DFT results

CH₃CH₂CH₃(ads) → CH₃CH₂CH₂(ads) + H(ads) on clean Si-terminated ZrSi₂(021), axes c < a < b by harmonic transition-state theory on optB88-vdW//rev-vdW-DF2 (remark: the same calculation in rev-vdW-DF2 missed its lab check on barriers; the barrier may be too low, as DFT didn't follow the whole path) → log10 of the forward rate coefficient in s⁻¹ at 200 °C -1.1, log10 of the forward rate coefficient in s⁻¹ at 300 °C 1.1, log10 of the forward rate coefficient in s⁻¹ at 400 °C 2.7, log10(k_rev/s⁻¹) at 300 °C, per site at unit coverages -4.3, reactive sticking coefficient at 300 °C (log10) -11.1
reaction Ti(N(CH3)2)Cl2* → TiCl2* + N(CH3)2* on Si-terminated C49-TiSi2(021) (axes a < c < b) by harmonic transition-state theory on optB88-vdW//rev-vdW-DF2 (remark: the same calculation in rev-vdW-DF2 missed its lab check on barriers) → log10 of the forward rate coefficient in s⁻¹ at 200 °C 10.1, log10 of the forward rate coefficient in s⁻¹ at 300 °C 10.5, log10 of the forward rate coefficient in s⁻¹ at 400 °C 10.8, log10(k_rev/s⁻¹) at 300 °C, per site at unit coverages 8.2
H-abstraction step Mo((CH₃)₃CN)2(N(CH₃)₂)2* → Mo((CH₃)₃CN)2(CH₃NCH₂)(N(CH₃)₂)* + H* on Mo(321) with a CH₃ precoverage of 5.4 per nm², 1.67 nm² cell by harmonic transition-state theory on RPBE//rev-vdW-DF2 (remark: the layer rearranges into a higher form than its reference, and a lower one may exist; an adsorbed state may be short-lived; the barrier may be far too high, as the path may not begin at the reactant's lowest pose; the search may have missed a lower arrangement of the layer; may be too fast, as any rise to the separated fragments isn't counted; the reactant is unbound in this method, so this means little) → log10 of the forward rate coefficient in s⁻¹ at 200 °C -3.9, log10 of the forward rate coefficient in s⁻¹ at 300 °C -1.0, log10 of the forward rate coefficient in s⁻¹ at 400 °C 1.0
the reaction CF2CCHC(CF2)OH* → CF2CCHC(CF2)O* + H* on Al/Cu-terminated θ-CuAl2(101) by harmonic transition-state theory on r2SCAN+rVV10//rev-vdW-DF2 (remark: the same calculation in rev-vdW-DF2 missed its lab check on barriers) → log10 of the forward rate coefficient in s⁻¹ at 200 °C 8.6, log10 of the forward rate coefficient in s⁻¹ at 300 °C 9.4, log10 of the forward rate coefficient in s⁻¹ at 400 °C 9.9, log10(k_rev/s⁻¹) at 300 °C, per site at unit coverages 0.2, reactive sticking coefficient at 300 °C (log10) 0.0
reaction Al(acac)(CH3)2* → Al(acac)(CH3)* + CH3* on Al/Ru-terminated RuAl(110), acac: acetylacetonate by harmonic transition-state theory on r2SCAN+rVV10//rev-vdW-DF2 (remark: the same calculation in rev-vdW-DF2 missed its lab check on barriers; the slab's lower magnetic state isn't used) → log10 of the forward rate coefficient in s⁻¹ at 200 °C 12.0, log10 of the forward rate coefficient in s⁻¹ at 300 °C 12.1, log10 of the forward rate coefficient in s⁻¹ at 400 °C 12.1, log10(k_rev/s⁻¹) at 300 °C, per site at unit coverages 9.3, reactive sticking coefficient at 300 °C (log10) 0.0
reaction Ru(acac)2(CO)2* + O* → Ru(CH3C(O)CHC(CH2)O)(acac)(CO)2* + OH* on Ru(10-15), acac: acetylacetonate by harmonic transition-state theory on rev-vdW-DF2 (remark: this method missed its lab check on barriers; a lower path, on which other bonds change too, may exist; the barrier may be far too high, as the path may not begin at the reactant's lowest pose) → log10(k_f/s⁻¹) at 200 °C, per site at unit coverages -2.6, log10(k_f/s⁻¹) at 300 °C, per site at unit coverages 0.0, log10(k_f/s⁻¹) at 400 °C, per site at unit coverages 1.9
Si₂H₆* → SiH₃SiH₂* + H* on tetragonal WSi₂(112), Si-terminated, 4.8 CH₃ nm⁻² precoverage, 1.24 nm² cell by harmonic transition-state theory on RPBE//rev-vdW-DF2 (remark: the reactant is unbound in this method, so this means little) → log10 of the forward rate coefficient in s⁻¹ at 200 °C -4.0, log10 of the forward rate coefficient in s⁻¹ at 300 °C -1.4, log10 of the forward rate coefficient in s⁻¹ at 400 °C 0.4
the reaction Ni(CH2CHCH2)2* → Ni(CH2CHCH2)(CH2CHCH)* + H* on Si-terminated NiSi2(111) precovered with 5.2 CH3 per nm², 1.15 nm² cell by harmonic transition-state theory on optB88-vdW//rev-vdW-DF2 (remark: the same calculation in rev-vdW-DF2 missed its lab check on clean surfaces' barriers; may be too fast, as any rise to the separated fragments isn't counted) → log10 of the forward rate coefficient in s⁻¹ at 200 °C -1.7, log10 of the forward rate coefficient in s⁻¹ at 300 °C 0.8, log10 of the forward rate coefficient in s⁻¹ at 400 °C 2.6, log10 of the reactive sticking coefficient at 300 °C, neglecting site blocking by the layer -3.7